{"formula": "GdPd2Ga2Si", "sg": "Cmmm", "xc": "DFT (PBEsol)", "E_mix (ref. GdPd2Ga3 and GdPd2Si3, both P6/mmm) [meV per atom]": -21.95, "Poisson's ratio (Hill)": 0.291, "isotropic aggregate VP [km s⁻¹]": 4.926, "polycrystalline transverse sound velocity [km s⁻¹]": 2.673, "Debye temperature from elastic constants [K]": 347.1}